First-principles data

| formula | space group | case | theory | remark | result |
|---|---|---|---|---|---|
| LaCoN3 | C2/m | - | BLYP | - | calculated minimum direct band gap 0.511 eV |
| Ca2Cu3ZnGe4 | P-4m2 | neutral Ge vacancy (site 3 of 3), 30-atom cell | HISS | - | density of states within about 0.4 eV of the Fermi energy 0.317 states/eV per atom |
| TiTaMo2 | P4mm | - | PET-OMat-S (machine-learned potential) | - | softest optical mode frequency at q = 0 (negative if unstable) 114.0 cm^-1 |
| Pd4Sc5Si6 | C2/m, #12 | - | HSE06 | - | density of states within about 0.4 eV of the Fermi energy 0.217 states/eV per atom |
| C15 Co2Ti | Fd-3m, #227 | Nb_Ti, 1 in every 8 substituted | r2SCAN | - | substitution energy E_sub 0.48 eV |
| Zr8Zn3CdO2 | P1 | - | PBEsol | - | V/N 17.5 A^3/atom |
| Mo3S6Te2Ti | P1, #1 | neutral V_Mo (site 3 of 3), 24-atom host supercell | HSE06+D3(BJ) | doubtful: the cell, or its vacuum, may be too small for this result | density of states within about 0.4 eV of the Fermi energy 0.347 states/eV per atom |
| ordered PtS0.25Se1.75 | P3m1, #156 | - | r²SCAN+D3(BJ) | - | density of states within about 0.4 eV of the Fermi energy 0.182 states/eV per atom |
| Bi2O4Zn | C2/m, #12 | - | HSE06 | - | a-axis lattice constant 10.39 Å; b-axis length 3.414 Å; lattice parameter c 6.692 Å; D_calc 8.515 g cm⁻³; mean nearest-neighbour (NN) spacing 2.066 Å; β (conventional cell) 115.9 deg |
| MnFe2Pt8 | C2/m | (100) surface, 13.3 Å film | LDA | - | electron work function 4.79 eV |
| B2GaP3 | Cm, #8 | S_P (site 2 of 6), 1 in every 12 substituted | SOGGA | doubtful: it includes the strain energy of another functional's geometry | substitution energy E_sub 1.05 eV |
| Nb2S | C2/m, #12 | - | HSE06 | - | density of states within about 0.4 eV of the Fermi energy 0.437 states/eV per atom |